Computed values

Ti4C2PSe in P-6m2 was studied in HSE06, where its calculated band gap equals 0.00 eV. Within PBEsol, Rh3Sn in I4/mmm ((100)-plane biaxial strain: -3%) is found to have a calculated band gap of 0.00 eV. AlN in F-43m was studied in LDA+SOC, where its calculated band gap equals 3.23 eV. In experiments on AlN (F-43m), the band gap is 5.34 eV (zincblende). B6Sb5P in P31m was studied in r²SCAN+D3(BJ), where its calculated band gap equals 0.94 eV. Within HSE12s, WPt5 in P-62m (under 3 GPa) is found to have a calculated band gap of 0.00 eV. Within DD-RSH-CAM, barium fluorosilicate in R-3 is found to have a calculated band gap of 14.45 eV. Ta4Rh4Ga2BiSb in I-4 was studied in B3LYP, where its calculated band gap equals 1.69 eV. Within PBEsol+D3, Ca4As2HI in R-3m is found to have a calculated band gap of 1.25 eV.